{"compound": "reaction Ru(CH2CHCHCH2)(PhEt)* → Ru(PhEt)* + CH2CHCHCH2* on Ru(0001) precovered with 0.6 PhEt per nm²", "system": "1.59 nm² cell, PhEt: ethylbenzene", "method": "r²SCAN+rVV10//rev-vdW-DF2", "remark": "the same calculation in rev-vdW-DF2 missed its lab check on clean surfaces' barriers; DFT didn't follow the whole path", "activation energy (Ea) relative to the adsorbed reactant state [eV]": 0.52, "apparent activation energy relative to the gas-phase reactant [eV]": -2.75, "TS energy shift, covered minus clean surface, gas-referenced [eV]": 0.70}
{"compound": "elementary step Al(N(CH3)2)F* → F* + Al(N(CH3)2)* on the Al/Co termination of CoAl(110)", "method": "RPBE//rev-vdW-DF2", "activation energy (Ea) relative to the adsorbed reactant state [eV]": 0.77}
{"compound": "SiO* → O* + Si* on Ir(111)", "method": "RPBE//rev-vdW-DF2", "activation energy (Ea) relative to the adsorbed reactant state [eV]": 1.67, "apparent activation energy relative to the gas-phase reactant [eV]": -0.88}
{"compound": "the reaction CHNH* → CNH* + H* on Si-terminated TiSi(210) (axes b < c < a)", "method": "optB88-vdW//rev-vdW-DF2", "remark": "the same calculation in rev-vdW-DF2 missed its lab check", "activation energy (Ea) relative to the adsorbed reactant state [eV]": 0.92}
{"compound": "CH4* dissociation to CH3* + H* on CH/Rh(111) with 4.0 CH species/nm²", "system": "simulation cell of 1.01 nm² in the surface plane", "method": "RPBE//rev-vdW-DF2", "activation energy (Ea) relative to the adsorbed reactant state [eV]": 0.92, "reverse reaction barrier with respect to separately adsorbed products [eV]": 0.50, "apparent activation energy relative to the gas-phase reactant [eV]": 1.02, "TS energy shift, covered minus clean surface, gas-referenced [eV]": -0.01}
{"compound": "elementary step CCNH2* → CCNH* + H* at the Ni/Si-terminated (111) surface of NiSi", "method": "optB88-vdW//rev-vdW-DF2", "remark": "the same calculation in rev-vdW-DF2 missed its lab check", "activation energy (Ea) relative to the adsorbed reactant state [eV]": 1.07}
{"compound": "the reaction Al(N(CH3)2)2Cl* → Al(N(CH3)2)2* + Cl* on Al-terminated RuAl(100)", "method": "rev-vdW-DF2", "remark": "this method missed its lab check", "activation energy (Ea) relative to the adsorbed reactant state [eV]": 0.69, "apparent activation energy relative to the gas-phase reactant [eV]": -2.50}
{"compound": "SiF2I2(a) → SiF2I(a) + I(a) on the Si-terminated (110) face of Mo3Si", "method": "rev-vdW-DF2", "remark": "this method missed its lab check; the barrier may be too low, as DFT didn't follow the whole path", "activation energy (Ea) relative to the adsorbed reactant state [eV]": 0.02, "apparent activation energy relative to the gas-phase reactant [eV]": -1.68}
{"compound": "the reaction CH2NH2* → CH2NH* + H* on Hf/N-terminated HfN(100)", "method": "RPBE//rev-vdW-DF2", "remark": "the program warned about an electronic state; the barrier may be too low, as DFT didn't follow the whole path", "activation energy (Ea) relative to the adsorbed reactant state [eV]": 1.26}
{"compound": "decomposition of surface-bound SiH3N(CH3)2 to surface-bound N(CH3)2 and SiH3 on silicon-terminated NbSi2(10-12)", "method": "optB88-vdW//rev-vdW-DF2", "remark": "the same calculation in rev-vdW-DF2 missed its lab check; the saddle has no imaginary mode on a rigid slab; it probably has a faster way to split", "activation energy (Ea) relative to the adsorbed reactant state [eV]": 0.31, "apparent activation energy relative to the gas-phase reactant [eV]": -1.21}
{"compound": "scission of surface-bound CHCC into surface-bound CH and C2 on the Al/Ni termination of NiAl(110)", "method": "r²SCAN+rVV10//rev-vdW-DF2", "remark": "the same calculation in rev-vdW-DF2 missed its lab check", "activation energy (Ea) relative to the adsorbed reactant state [eV]": 1.33}
{"compound": "reaction MoH2Cp2* → MoH2(cyclo[CCHCHCHCH])(Cp)* + H* on Si-terminated tetragonal MoSi2(112) precovered with 15.7 Si per nm²", "system": "simulation cell of 1.65 nm² in the surface plane", "method": "rev-vdW-DF2", "remark": "this method missed its lab check on clean surfaces' barriers; the surface itself rearranges; the layer rearranges into a lower form than its reference; an adsorbed state may be short-lived; the barrier may be far too high, as the path may not begin at the reactant's lowest pose; the search may have missed a lower arrangement of the layer; the layer is metastable", "activation energy (Ea) relative to the adsorbed reactant state [eV]": 2.29}
{"compound": "elementary step CuO(acac)* → CuO* + acac* over the Cu(111) slab", "system": "acac: acetylacetonate", "method": "rev-vdW-DF2", "remark": "this method missed its lab check; an earlier saddle may be higher", "activation energy (Ea) relative to the adsorbed reactant state [eV]": 0.89}
{"compound": "CCHCHCHCHC* → CHCHCHC* + CHC* on Si-terminated C54-TiSi2(111)", "method": "rev-vdW-DF2", "remark": "this method missed its lab check; the barrier may be far too high, as the path may not begin at the reactant's lowest pose", "activation energy (Ea) relative to the adsorbed reactant state [eV]": 1.10}
{"compound": "reaction Ti(N(CH3)2)2(C2H4)Cl* → Ti(N(CH3)2)2Cl* + C2H4* on Al-terminated γ-TiAl(110)", "method": "RPBE//rev-vdW-DF2", "remark": "may include the slab's own magnetism; the program warned about an electronic state", "activation energy (Ea) relative to the adsorbed reactant state [eV]": 0.42}
{"compound": "the reaction HCO* → CO* + H* on Si-terminated IrSi(011) (axes b < a < c)", "method": "RPBE//rev-vdW-DF2", "activation energy (Ea) relative to the adsorbed reactant state [eV]": 0.89}
{"compound": "reaction Ir(Me-amd)(CO)2* → Ir(CH3NC(CH3)NCH2)(CO)2* + H* on Al/Ir-terminated IrAl(110)", "system": "Me-amd: N,N'-dimethylacetamidinate", "method": "optB88-vdW//rev-vdW-DF2", "remark": "the same calculation in rev-vdW-DF2 missed its lab check", "activation energy (Ea) relative to the adsorbed reactant state [eV]": 0.80, "apparent activation energy relative to the gas-phase reactant [eV]": -2.25}
{"compound": "elementary step cyclo[C(CH2CH3)CH2CH2CH2CH]* → cyclo[C(CH2CH3)CH2CH2CHCH]* + H* on the Mo(110) surface", "method": "rev-vdW-DF2", "remark": "this method missed its lab check", "activation energy (Ea) relative to the adsorbed reactant state [eV]": 0.34, "apparent activation energy relative to the gas-phase reactant [eV]": -1.37}
{"compound": "reaction CH3NCH2* → CH3NCH* + H* on Ru/Si-terminated CsCl-type RuSi(110)", "method": "r²SCAN+rVV10//rev-vdW-DF2", "remark": "the same calculation in rev-vdW-DF2 missed its lab check", "activation energy (Ea) relative to the adsorbed reactant state [eV]": 0.64, "apparent activation energy relative to the gas-phase reactant [eV]": -0.73}
{"compound": "Co(CO)3* fragmentation step giving Co(CO)2* + CO* on an Co(0001) slab", "method": "optB88-vdW//rev-vdW-DF2", "remark": "the same calculation in rev-vdW-DF2 missed its lab check; a ligand is bound by another atom than usual; the program warned about an electronic state", "activation energy (Ea) relative to the adsorbed reactant state [eV]": 0.18}
{"compound": "the reaction SiBrI* → SiI* + Br* on Si-terminated tetragonal WSi2(112)", "method": "optB88-vdW//rev-vdW-DF2", "remark": "the same calculation in rev-vdW-DF2 missed its lab check", "activation energy (Ea) relative to the adsorbed reactant state [eV]": 0.29}
{"compound": "the reaction cyclo[CH2CH2CH2CH2CHCH]* → cyclo[CH2CH2CH2CHCHCH]* + H* on W(110)", "method": "RPBE//rev-vdW-DF2", "activation energy (Ea) relative to the adsorbed reactant state [eV]": 0.33, "apparent activation energy relative to the gas-phase reactant [eV]": -0.14}
{"compound": "Al(C2H5)I(a) → Al(C2H5)(a) + I(a) on the Al-terminated (110) face of Al3Ti", "method": "r²SCAN+rVV10//rev-vdW-DF2", "remark": "the same calculation in rev-vdW-DF2 missed its lab check; the top lies below the separated reactants or products", "activation energy (Ea) relative to the adsorbed reactant state [eV]": 0.06}
{"compound": "elementary step H2O* → OH* + H* at the Co/Si-terminated (100) surface of CoSi", "method": "r²SCAN+rVV10//rev-vdW-DF2", "remark": "the same calculation in rev-vdW-DF2 missed its lab check; the slab's lower magnetic state isn't used", "activation energy (Ea) relative to the adsorbed reactant state [eV]": 0.97, "apparent activation energy relative to the gas-phase reactant [eV]": 0.12}
{"compound": "the reaction CH3CH2NHCH3* → CH3CHNHCH3* + H* on Ni-terminated δ-Ni2Si(100) (axes b < a < c)", "method": "RPBE//rev-vdW-DF2", "activation energy (Ea) relative to the adsorbed reactant state [eV]": 1.19, "apparent activation energy relative to the gas-phase reactant [eV]": 0.58}
{"compound": "the reaction SiHCH2CHCH2* → SiCH2CHCH2* + H* on Si-terminated PtSi(011) (axes b < a < c)", "method": "rev-vdW-DF2", "remark": "this method missed its lab check", "activation energy (Ea) relative to the adsorbed reactant state [eV]": 0.62}
{"compound": "the reaction CHOH* → HCO* + H* on Ni(111)", "method": "rev-vdW-DF2", "remark": "this method missed its lab check", "activation energy (Ea) relative to the adsorbed reactant state [eV]": 0.73}
{"compound": "elementary step Mo(NH)(PF3)3* → Mo(PF3)3* + NH* on the Mo/N termination of β-Mo2N(001)", "method": "rev-vdW-DF2", "remark": "this method missed its lab check", "activation energy (Ea) relative to the adsorbed reactant state [eV]": 0.56}
{"compound": "the reaction Ta(cyclo[CCHCHCHCH])* → Ta* + cyclo[CCHCHCHCH]* on Al-terminated Al3Ta(110)", "method": "r²SCAN+rVV10//rev-vdW-DF2", "remark": "the same calculation in rev-vdW-DF2 missed its lab check; only an estimate, as no saddle converged", "activation energy (Ea) relative to the adsorbed reactant state [eV]": 2.87}